Computed values

a single Ir adatom on fluorinated α-Al2O3(0001), with 15.3 bridging F per nm² (before reaction with the surface) was studied in rev-vdW-DF2 (remark: the same calculation in r2SCAN+rVV10 missed its lab check), where its energy released on adsorbing a free atom from vacuum (positive if exothermic) equals 0.17 eV.
Within r²SCAN+rVV10, a single Ni adatom on clean TiC(100) (before reaction with the surface) (remark: this method missed its lab check) is found to have an energy released on adsorbing a free atom from vacuum (positive if exothermic) of 3.26 eV.
Within r²SCAN+rVV10, a single Mg adatom on clean ZrN(100) (before reaction with the surface) (remark: this method missed its lab check) is found to have an energy released on adsorbing a free atom from vacuum (positive if exothermic) of 1.28 eV.
Within HSE06+D3(BJ)//r²SCAN+rVV10, a single In adatom on hydroxylated monoclinic HfO2(-111), with 2.3 terminal OH and 2.3 bridging OH per nm² (before reaction with the surface) (remark: the same calculation in r2SCAN+rVV10 missed its lab check) is found to have an energy released on adsorbing a free atom from vacuum (positive if exothermic) of 1.53 eV.
a single Al adatom on TiN(111), with a full layer of F in the places of the next N (unreacted with the surface) was studied in PBEsol (remark: the same calculation in r2SCAN+rVV10 missed its lab check; the intact adatom is only metastable; an idealized termination), where its energy released on adsorbing a free atom from vacuum (positive if exothermic) equals 1.25 eV.
a single W adatom on clean RuAl(110) (before reaction with the surface) was studied in PBEsol (remark: the same calculation in r2SCAN+rVV10 missed its lab check), where its energy released on adsorbing a free atom from vacuum (positive if exothermic) equals 7.19 eV.